Calculated properties

Calculations on phosphorus at an interstitial site in beta-yttrium(III) fluoride with r2SCAN with HSE06 band edges (remark: a lower state may be missing; a charge may not be stable; an unsure finite-size correction; the carriers may be the host's own; the host's gap may be too narrow) yield a trap level E<sub>t</sub> − E<sub>v</sub> (-5/-4) of 9.99 eV and a trap depth E<sub>c</sub> − E<sub>t</sub> (-5/-4) of 0.26 eV.
With rev-vdW-DF2, we obtain for CH3CH(CH3)OH adsorbed on Rh(111) precovered with 1.9 acac per nm² (1.57 nm² cell, acac: acetylacetonate) a nearest surface Rh distance from adsorbate O of 2.18 Å, a C–C bond distance in the adsorbate of 1.52 Å and a r(C–O) within the adsorbate of 1.46 Å.
With PBEsol on HSE06 geometries, we obtain for palladium on the tin site in tetragonal rutile tin(IV) oxide (charge +1, spin 1/2, about C2v symmetry, nucleus: O with 1 Pd at 1.95 Å and 2 Sn at 2.10 Å, 3.9 Å from the atom with the most spin) (remark: the sign means little, as η is near 1) a nuclear quadrupole coupling constant of ¹⁷O of 5.63 MHz.
Calculations on a single Zn adatom on monolayer MoSe<sub>2</sub> with DFT (PBEsol) (remark: the same calculation in r2SCAN+rVV10 missed its lab check on barriers) yield a hopping barrier along the easiest diffusion direction of 0.047 eV.
Calculations on a C atom (bonded to 3 H and Si; one of 3 alike) of intact adsorbed SiHMe3 on clean β-Si<sub>3</sub>N<sub>4</sub>(0001) surface (0.67 nm⁻² coverage) with HSE06 ΔSCF on r2SCAN+rVV10 geometries (remark: its lab check passed, but had no case like this; the surface is metastable, as it has a lower form; at best metastable, as a reacted form is lower) yield a C 1s binding energy (referenced to the vacuum level of the adsorbate-free surface, calibrated to one measured line) of 290.13 eV.
With HSE06 ΔSCF on r2SCAN+rVV10 geometries, we obtain for a surface Ga atom (bonded to 4 O, and to 2 O of the adsorbate; 1.9 Å below the adsorbate-free surface's top heavy atom) beside the adsorbed product of the step OH* + AcOH → OAc* + H2O on OH-terminated β-Ga<sub>2</sub>O<sub>3</sub>(010) with 5.8 terminal and 5.8 bridging hydroxyls per nm² (0.73 nm⁻² coverage) (remark: its lab check passed, but had no case like this; the product may have lower forms) a Ga 2p3/2 BE shift from the substrate signal of 0.07 eV.
With ωB97M-V/SMD//B3LYP-D4, we obtain for neutral aqueous hydrolysis of Si(OSiH<sub>3</sub>)(OH)<sub>2</sub>–OSiH<sub>3</sub> (a cluster mimicking SiO<sub>2</sub>) at the Si–O bond (neat H₂O, 6 added explicit H₂O, associative route other than the lowest-lying one located) (remark: this method missed its lab check) a Gibbs energy of activation at 25 °C taken as the largest increase from the reactants or any preceding minimum of 78.4 kJ/mol.
With G0W0@ωB97X-D3(BJ)//ωB97X-D3(BJ), we obtain for gaseous SiClBr3 (name: tribromochlorosilane) a binding energy of occupied level 1 counted down from the HOMO, degenerate levels counted once of 10.9 eV, a binding energy of occupied level 2 counted down from the HOMO, degenerate levels counted once of 11.2 eV, a binding energy of occupied level 3 counted down from the HOMO, degenerate levels counted once of 11.9 eV, a binding energy of occupied level 4 counted down from the HOMO, degenerate levels counted once of 12.6 eV, a binding energy of occupied level 5 counted down from the HOMO, degenerate levels counted once of 14.3 eV and a binding energy of occupied level 6 counted down from the HOMO, degenerate levels counted once of 14.7 eV.
Calculations on vacancy-assisted niobium migration in molybdenum mononitride (Pnma, #62) (Mo-site substitution plus Mo vacancy, b < c < a cell convention) with DFT (r2SCAN) yield a niobium Bader net charge in the minimum-energy state of 1.96 e, a magnetic moment of Nb in the lowest-energy state of 0 μB, a defect-induced volume change upon relaxation, lowest-energy state of -3.4 Å3, a shortest Nb-N distance in the lowest-energy state of 2.11 Å and a shortest Nb-Mo distance in the lowest-energy state of 2.63 Å.
With r2SCAN+rVV10, we obtain for Ca/GaS monolayer with one upper-face S monovacancy (one Ca atom, no substrate) (relaxed adsorption geometry, approach from above) (remark: this method missed its lab check) a h above the central plane of the sheet of 3.53 Å.
With HISS + transition-state theory with r2SCAN prefactors, we obtain for interstitial H in amorphous In-Hf-Zn oxide (In:Hf:Zn = 3:1:2) (mean over sites) (remark: a learned potential made the glass; not checked against measurements) a common logarithm of the proton jump frequency in s⁻¹ from one O to another over the lowest barrier, charge state +1, at 100 °C of 4.6 and a common logarithm of the proton jump frequency in s⁻¹ from one O to another over the lowest barrier, charge state +1, at 250 °C of 7.0.
Calculations on a single Mn adatom on Ag(100) with transition-state theory on RPBE with r2SCAN+rVV10's prefactor (remark: the same calculation in r2SCAN+rVV10 missed its lab check on barriers) yield a single-path hopping rate in the most favourable direction at 25 °C of 51000 s⁻¹, a single-path hopping rate in the most favourable direction at 100 °C of 1.9e+06 s⁻¹, a single-path hopping rate in the most favourable direction at 250 °C of 1.2e+08 s⁻¹ and a single-path hopping rate in the most favourable direction at 400 °C of 1.1e+09 s⁻¹.
With DFT (r2SCAN), we obtain for F diffusion along a Σ9 symmetric tilt grain boundary in bcc W with (221) boundary plane and [1-10] tilt axis (remark: this method missed its lab check; may depend on the cell's width) a F–V pair migration energy along [1-10] (W sites) of 1.49 eV, a F–V pair migration energy along [11-4] (W sites) of 2.22 eV, an interstitial F migration energy along [1-10] of 1.44 eV and an interstitial F migration energy along [11-4] of 1.70 eV.
With r2SCAN ΔSCF on r2SCAN+rVV10 geometries, we obtain for a surface In atom (bonded to 5 O, and to N of the adsorbate; 1.7 Å below the adsorbate-free surface's top heavy atom; one of 3 alike) beside the adsorbed product of the step OH* + N2H4 → NHNH2* + H2O on hydroxylated bixbyite In<sub>2</sub>O<sub>3</sub>(111) substrate with 3.4 × 10¹⁴ bridging OH groups/cm² (0.56 nm⁻² coverage) (remark: the product may have lower forms) an In 3d5/2 BE shift from the substrate signal of 0.32 eV, an initial-state part of BE(In 3d5/2) − BE(substrate In 3d5/2) of 0.25 eV and a ΔBE_final(In 3d5/2) vs. substrate peak of 0.07 eV.
Calculations on the reaction O-AlMeCl* + H → O-AlMe* + HCl (ligand's removal by a hydrogen atom; following O-H* + AlMe2Cl → O-AlMeCl* + CH4; the grafted Al is bonded to one O and one OH of the surface) on α-cristobalite SiO2(101) with 4.9 single silanols per nm² (1.63 nm² cell) with r2SCAN+rVV10 yield a highest occupied level of the slab relative to the vacuum level after the reaction and removal of any gaseous product of -4.50 eV, a lowest unoccupied eigenvalue of the final-state slab (E<sub>vac</sub> = 0, any gas-phase product removed) of -2.34 eV and a shift in the cell's dipole toward the vacuum after the step and purge of any gaseous product, referenced to the pre-step surface of 0.18 e Å.
Calculations on wurtzite Al<sub>0.75</sub>Sc<sub>0.25</sub>N with 8.33% Ca and 8.33% Ti on the cation sublattice (stress-free, single Al<sub>28</sub>Sc<sub>12</sub>Ti<sub>4</sub>Ca<sub>4</sub>N<sub>48</sub> special quasirandom structure, lowest-barrier path found without constraints for polarization reversal in 48 formula units) with HSE06 on r2SCAN+rVV10 geometries yield a calculated E<sub>g</sub> (at the transition state) of 2.91 eV.
With DFT (r2SCAN), we obtain for the 10 O atoms (those within 4 Å of the defect) at interstitial H (charge -1; as H on metal; nearest metals Zn at 1.6 Å, Ga at 2.1 Å, Ga at 2.4 Å, Zn at 3.0 Å and Zn at 3.1 Å) in amorphous GaZnO_x (Ga/Zn = 1/1) (remark: not checked against measurements; a learned potential made the glass; usually not the lowest form at this charge; without the cell's charged background, about 0.2 eV higher per unit of positive charge) a site-averaged initial-state O 1s CLBE shift relative to the same sites without the defect of -0.17 eV.
With optB88-vdW//rev-vdW-DF2, we obtain for HCHO* dissociation to CH<sub>2</sub>* and O* on the Ir(111) surface with 1.9 preadsorbed EtCp ligands per nm² (cell cross-section 1.61 nm^2) (remark: the same calculation in rev-vdW-DF2 missed its lab check on clean surfaces' barriers; any barrier to entering the layer is left out) a transition-state energy relative to the gas-phase reactant of -0.04 eV.
Calculations on the third transition state in the aqueous cleavage of the Si-N bond of Si(NHSiH3)(NH2)2-NH2 (a cluster model of silicon nitride) by H3PO4 (3 further explicit waters, etchant at 1 mol/L, associative path; at this point: H transfer) with ωB97M-V/SMD//B3LYP-D4 yield a WBI of the Si–N bond to the leaving group of 0.64 and a leaving N atom charge (IAO) of -0.90 e.
Calculations on one Cl atom on free-standing monolayer 1H-WSe2 with one Se vacancy in the upper face (where it lands from below) with r2SCAN+rVV10 yield a calculated band gap at Γ for a periodic sheet of 80 atoms of 0.55 eV.
With rev-vdW-DF2, we obtain for the band of the symmetric C-H stretch of CH3 bonded to O (one mode per cell) at the reacting site before the step OMe* → O* + CH3* (earlier: OMe is adsorbed alone) on clean Ru(0001) (supercell cross-section 1.0 nm²) (remark: such values missed their lab check in r2SCAN+rVV10) a harmonic vibrational wavenumber ν̃ of 2923 1/cm.
With DFT (PBEsol), we obtain for the band of the symmetric Si-C stretch of CH3 bonded to Si (one mode per cell) at the reacting site before the step O-SiMe3* + AlMe3 → O-AlMe2* + SiMe4 (earlier: SiMe3(NMe2) binds at O-H and loses NMe2 as HNMe2) on hydroxylated α-Al<sub>2</sub>O<sub>3</sub>(0001) (15.3 bridging OH/nm²) (supercell cross-section 1.4 nm²) (remark: such values missed their lab check in r2SCAN+rVV10) a harmonic vibrational wavenumber ν̃ of 622 1/cm.
Calculations on the reaction AlH3(N(CH3)3)* → AlH2(N(CH3)3)* + H* on Mo(110) precovered with 2.3 acac per nm² (1.75 nm² cell, acac: acetylacetonate) with r2SCAN+rVV10//rev-vdW-DF2 (remark: the same calculation in rev-vdW-DF2 missed its lab check on clean surfaces' barriers; the layer has a lower arrangement that the search missed; the clean surface's cell may differ in width) yield a change in transition-state energy from the clean surface, with both energies relative to the gas of 0.44 eV.
With harmonic transition-state theory on RPBE//rev-vdW-DF2, we obtain for the reaction Ni(CH2CHCH2)(Cp)* → Ni(CH2CHCH)(Cp)* + H* on Ni/Si-terminated NiSi(111) precovered with 7.8 Ni per nm² (cell cross-section 1.16 nm^2) (remark: the barrier may be far too high, as the path may not begin at the reactant's lowest pose; may be too fast, as any rise to the separated fragments isn't counted) a log10 of the reaction probability per gas-surface collision at 300 °C of 0.0.